First-principles data

* cubic ScPdSn [F$\bar{4}$3m]: r2SCAN+rVV10 volume 21 Å³ per atom